formula, space group, system, method, remark, result
Ba3HfTi2O9, "P-3m1, trigonal", "neutral vacancy on the Ba sublattice (V_Ba) (site 2 of 2), 30-atom cell", DFT (r2SCAN), -, total magnetic moment per cell 2 μB; maximum spin magnetic moment on a single atom 0.224 μB
YSiTe3, -, "neutral vacancy on the Y sublattice (V_Y) in a sheet, 40-atom cell", DFT-LDA, "doubtful: the moment doesn't fit the electron count, so bands are partly filled on this k-mesh", total magnetic moment per cell 1.999 μB; maximum spin magnetic moment on a single atom 0.142 μB
Y2HfO5, "C2/c, monoclinic", "In at the Hf position (In_Hf), 1 in 4", DFT (r2SCAN), -, total magnetic moment per cell 1 μB; maximum spin magnetic moment on a single atom 0.120 μB
BaLaNO, "Pmc21, orthorhombic", "neutral F in an interstitial position (F_i), 32-atom cell", DFT (r2SCAN), doubtful, total magnetic moment per cell 0.993 μB